First-principles data

r2SCAN gives the (110) surface of SrHN (Pnma) (10.4 Å film) an IP of 3.0 eV.
PET-OMat-S (machine-learned potential) gives the (010) surface of Y3Pt2PdIn2Sn (Amm2) (6.6 Å film) a surface energy γ of 1.2 J m⁻².
PET-MAD-S 1.6 (machine-learned potential) predicts that a Zr2Ta2WC5(100) slab (C2/m) (18.4 Å film) has a surface energy γ of 3.5 J m⁻².
LDA predicts that Hf5CN4 (I4/mmm) has a DOS within ~0.2 eV of EF of 0.271 states/eV per atom.
HSE12s predicts that Ru3Sn7 (Im-3m) has a calculated highest occupied to lowest unoccupied eigenvalue gap of 0.000 eV.
r2SCAN predicts that a Ca3Al2Ge4(110) slab (C2/m) (7.7 Å film) has a surface energy γ of 0.9 J m⁻².
rVV10 predicts that BiSb3Se4Te2 (Cm) has a bulk elastic modulus of 36 GPa.
PBEsol gives a Rb2SrSn2Se4(100) slab (C2/m) (7.9 Å film) a surface energy γ of 0.2 J m⁻².
PBEsol predicts that a neutral Rb-on-La antisite (Rb_{La}) in Rb2LaBiSe4 (P2/m) (32-atom cell, from the pure elements) (remark: doubtful) has an E_form of 5.7 eV.
r2SCAN gives the (100) surface of Hf2Ni2Sn (P42/mnm) (7.0 Å film) a surface energy γ of 2.0 J m⁻².
vdW-DF-cx predicts that S at the Se position (S_{Se}) (next to 4 Ca and 2 Y) in CaYSe2 (P4/mmm) (25% S) has a DOS within ~0.4 eV of EF of 0.305 states/eV per atom.
HSE06 predicts that Ge substituting for Sb in SbTeSe (C2/m) (1 in 12) has a calculated largest eigenvalue gap in the neighborhood of the Fermi level of 0.304 eV and a calculated highest occupied to lowest unoccupied eigenvalue gap of 0.000 eV.
WC predicts that a tellurium-I(0001) slab (11.9 Å film) (remark: doubtful: it includes the strain energy of another functional's geometry) has a surface energy γ of 0.3 J m⁻².
r2SCAN+SOC gives In2AsSb (I-42d) (remark: doubtful: it includes the strain energy of another functional's geometry) a ΔHf of -0.3 eV per atom.
PBEsol predicts that a Fe2Pd5(001) slab (C2/c) (10.5 Å film) has a WF of 4.7 eV.
LDA predicts that a neutral Mg-on-Ba antisite (Mg_{Ba}) in BaSrMg2Si2 (P4mm) (24-atom cell) has a DOS within ~0.4 eV of EF of 0.199 states/eV per atom.
PBEsol gives a RhAg2F8(100) slab (C2/m) (9.6 Å film) a WF of 7.2 eV.
HSE06 predicts that a SrH4N2(001) slab (I4_1/amd) (5.5 Å film) has an electron affinity of 1.3 eV.
PBEsol gives Bi substituting for Sn in Cu2CoSnSe4 (I-42m) (1 in 4) (remark: doubtful) a total spin moment ms of the cell of 0.228 μB and a largest atomic spin magnetic moment of 1.782 μB.
r2SCAN predicts that Zn at the Ga position (Zn_{Ga}) in SC16 gallium arsenide (1 in 16) (remark: doubtful: the k-mesh, or the interpolation on it, may be too coarse) has an average nearest-neighbor distance at the 4-coordinate dopant site of 2.478 Å.
PBEsol predicts that a neutral Co vacancy (4-fold site) in PtCoGe (P3m1) (36-atom cell) has a mean outward relaxation of the nearest neighbours around the defect of -0.118 Å and a largest atomic shift in the host crystal of 0.327 Å.
HSE06 gives the (100) surface of Fe4Ni5 (I4/mmm) (3.8 Å film) a WF of 4.0 eV.
PET-OMat-S (machine-learned potential) predicts that Hf2Zr2CN (Cmmm) (remark: without LO-TO splitting) has a top zone-centre optical mode of 591 cm-1.
PBEsol gives BaSr3Ir2O8 (Amm2) a ΔHf of -2.0 eV per atom.
r2SCAN+rVV10 gives Pb at the Al position (Pb_{Al}) in MnAl12 (Im-3) (1 in 24) a DOS within ~0.4 eV of EF of 0.293 states/eV per atom.
LDA predicts that an Y3Cu4Si2(001) slab (C2/m) (7.7 Å film) has a surface energy γ of 1.4 J m⁻².
HSE06 predicts that a neutral Cu-on-Ta antisite (Cu_{Ta}) (next to 8 Al and 4 Cu) in Ta2CuAl5 (P4/mmm) (32-atom cell, from the pure elements) (remark: doubtful: it includes the strain energy of another functional's geometry) has an E_form of 0.2 eV.
PET-OMat-S (machine-learned potential) gives a neutral Ga-on-S antisite in In3GaTe3S (Cm) (32-atom cell, from the pure elements) an E_form of 2.0 eV.
r2SCAN gives a neutral S vacancy (site 5 of 5) in W2Sn2S7Se (Cm) (36-atom cell) a mean outward relaxation of the nearest neighbours around the defect of 0.252 Å and a largest atomic shift in the host crystal of 0.358 Å.
r2SCAN predicts that Ca3ZrTa3N8 (R-3m) has a unit-cell parameter a of 6.319 Å and a unit-cell parameter c of 16.81 Å.
r2SCAN predicts that Zn at the Au position (Zn_{Au}) (site 3 of 3) in Ba2AgAu4Sb3 (C222) (1 in 12) has a DOS within ~0.4 eV of EF of 0.293 states/eV per atom.
r2SCAN predicts that an AuSb(11-20) slab (R-3m) (6.1 Å film) has an average distance from each atom to its closest neighbor of 2.714 Å, a vertical distance between the film's topmost and bottommost nuclei of 4.074 Å and a minimum atomic pair distance r_min of 2.680 Å.